DFT results

compound & space group & case & theory & remark & result \\
\hline
RuIr & P-6m2 & (11-20) surface, 6.8 Å film & PW91 & - & density of states within about 0.2 eV of the Fermi energy 1.413 states/eV per atom \\
(010) Ca2 O4 Pb1 surface & No. 55 & d$_{slab}$ = 14.6 Å & HSE06@PBE & - & CBM depth below vacuum 3.24 eV \\
Co1 Ni1 Pd2 & No. 160 & - & EAM (force field) & - & atomic volume 13.2 Å³ per atom \\
Ge1 Mo1 Si1 & No. 107 & - & PBEsol & - & heat of formation -0.40 eV per atom \\
SnF2 & P41212 & - & PBEsol & - & calculated band gap E$_g$ 3.15 eV \\
Sc2InN3 & Immm & Pb substituting for Sc, 1 in 10 & PET-OMat-S+D3(BJ) (machine-learned potential) & - & ΔE$_{sub}$ 6.91 eV \\
O5 S3 W4 & - & neutral missing O atom (site 3 of 4) in a sheet, cell size N$_{atoms}$ = 36 & PBE & doubtful & CBM depth below vacuum 4.27 eV \\
VNiSi & F-43m & (110) surface, 5.8 Å film & PET-OMat-S (machine-learned potential) & - & surface energy per unit area 2.08 J/m^2 \\
Fe2Co3 & I4/mmm & (001) surface, 14.2 Å film & PBE & - & magnetization M 2.11 μ_B/atom \\
Al4 As1 B4 N4 Sb3 & No. 187 & - & PET-MAD-S 1.6+D3(BJ) (machine-learned potential) & - & heat of formation 0.12 eV per atom \\
Pt1 Rh1 & No. 166 & neutral missing Pt atom, Rh-rich limit, 32-atom supercell & PBEsol & - & energy of formation 1.47 eV \\
GePtS2Se2 & - & Sb substituting for Se in a sheet, 1 in 12 & HSE06 & - & calculated largest eigenvalue gap in the neighborhood of the Fermi level 0.955 eV; calculated gap between the highest occupied and lowest unoccupied levels 0.470 eV; largest on-site spin moment 0.140 Bohr magnetons \\
stishovite (SiO2) & P42/mnm & (100) surface, 18.9 Å film & PBEsol & - & average nearest-neighbor distance 1.760 angstrom; extent of the slab's atomic coordinates along the surface normal 18.66 angstrom; shortest interatomic distance d$_{min}$ 1.701 angstrom \\
RbHInBP2O9 & P-1 & - & SevenNet-l3i5 (machine-learned potential) & - & heat of formation -2.11 eV per atom \\
Al2NP & R-3m & S substituting for P, 1 in 7 & SCAN & doubtful: it includes the strain energy of another functional's geometry & ΔE$_{sub}$ -0.88 eV \\
Bi2SSeTe & R3m & sheet, 2 layers & r2SCAN+D3(BJ)+SOC & doubtful & CBM depth below vacuum 5.43 eV \\